Calculations on thermal ALD of Mo₅Si₃ on Si-terminated Mo₅Si₃(110) using MoOCl₄ and then SiH₃Cl (doses: 10 Pa for 2 s then 100 Pa for 10 s, with 5 s purges) with a mean-field microkinetic model on RPBE//rev-vdW-DF2 (worse than guessing on published processes) (remark: this model missed its lab check; saturation is unsure, as dense layers rebuild the surface; no growth of Mo5Si3, with solid SiO2 favoured; that may be false, as this functional puts deposition too far uphill) yield a net Mo growth per cycle (100 °C) of 0.049 atoms/nm² and a net Si growth per cycle (100 °C) of 0.098 atoms/nm². With a mean-field microkinetic model on RPBE//rev-vdW-DF2 (worse than guessing on published processes), we obtain for thermal ALD of MoSi2 on Si-terminated hexagonal MoSi2(10-11) from MoBr4, then SiH2I2 (doses: 10 Pa for 2 s then 100 Pa for 10 s, with 5 s purges) (remark: this model missed its lab check; growth from the precursor alone may be false; some by-products' volatility is assumed; saturation is unsure, as dense layers rebuild the surface; etching; that may be false, as this functional puts deposition too far uphill; etching may be this functional's error) a net Mo growth per cycle (400 °C) of -0.55 atoms/nm² and a net Si growth per cycle (400 °C) of -1.1 atoms/nm². Calculations on three-step thermal ALD of Mo on the Mo(110) surface with sequential MoO₂Br₂, HI and H₂ exposures (doses: 10 Pa for 2 s then 100 Pa for 10 s then 100 Pa for 10 s, with 5 s purges) with a mean-field microkinetic model on optB88-vdW//rev-vdW-DF2 (worse than guessing on published processes) (remark: this model missed its lab check; saturation is unsure, as dense layers rebuild the surface; no growth of Mo, with solid MoI2 favoured; that may be false, as this functional puts deposition too far uphill) yield a net Mo growth per cycle (100 °C) of 0.00 atoms/nm².